[HSE06 on r2SCAN geometries] amorphous InGaO_x (In/Ga = 2/1), 24 Ga atoms, defect-free, melt-quenched sample 7 (remark: such values missed their lab check; a learned potential made the glass): avg. ⁷¹Ga QCC magnitude (C_Q, all sites) = 20.0 MHz, mean gallium-71 quadrupolar coupling magnitude C_Q for the 14 atoms with 4 oxygen nearest neighbours = 21.9 MHz, mean gallium-71 quadrupolar coupling magnitude C_Q for the 10 atoms with 5 oxygen nearest neighbours = 17.3 MHz
[HSE06 on r2SCAN geometries] amorphous GaZnO_x (Ga/Zn = 5/1), 60 Ga atoms, defect-free, melt-quenched sample 5 (remark: such values missed their lab check; a learned potential made the glass): avg. ⁷¹Ga QCC magnitude (C_Q, all sites) = 17.4 MHz, mean gallium-71 quadrupolar coupling magnitude C_Q for the 37 atoms with 4 oxygen nearest neighbours = 17.5 MHz, mean gallium-71 quadrupolar coupling magnitude C_Q for the 22 atoms with 5 oxygen nearest neighbours = 17.2 MHz